Calculated properties

wurtzite beryllia, F(O), spin state with total moment 1 μB for defect charge 0 and 0 μB for defect charge -1 / hybrid DFT (HSE06) (remark: one charge is never the lowest (negative U); such energies were too low in their lab check) / vertical photoionisation energy for electron release from charge state -1: 4.67 eV / vertical PL energy, valence band hole captured by the defect at q = -1: 4.89 eV
zinc-blende GaAs (F-43m), Ag on Ga's site, charge -1, spin 1/2, about C1 symmetry, nucleus: As with 4 Ga at 2.46 to 2.47 Å, 3.96 Å from the atom with the most spin / DD-PBE0 on HSE06 geometries (remark: sensitive to the k-mesh; the isotropic part lacks core polarization) / isotropic hyperfine coupling to arsenic-75: 19.8 MHz / axial hyperfine interaction parameter b for ⁷⁵As (where A∥ = a + 2b): 16.5 MHz
extra C atom at an interstitial site near the amorphous Al2O3/amorphous InGaZn4O7 interface, 5.7 Å into the amorphous InGaZn4O7 from interface 2, bonded to 3 O at charge +4, bonded to 1 In + 2 O at charge +2 / hybrid DFT (HSE06) (remark: one site in one model; includes a wider rearrangement of the stack; not converged with the cell's size; an unsure charge correction; its depth differs with its charge; this method missed its lab check) / Hubbard U of the defect level, U_eff, with q = +3 as the middle charge state: -3.63 eV
cubic PtAl2 (platinum dialuminide) (Fm-3m, #225), fluorite structure, (001)[110] shear, other stress components relaxed / DFT (r2SCAN) (remark: past the first instability in r2SCAN) / length of the most stretched Al–Al bond at 31.5% shear strain: 3.498 Å / length of the most stretched Al–Al bond at 35% shear strain: 3.540 Å / length of the most stretched Al–Al bond at 38.5% shear strain: 3.582 Å / length of the most stretched Al–Al bond at 42% shear strain: 3.607 Å / length of the most stretched Al–Al bond at 42.9% shear strain: 3.624 Å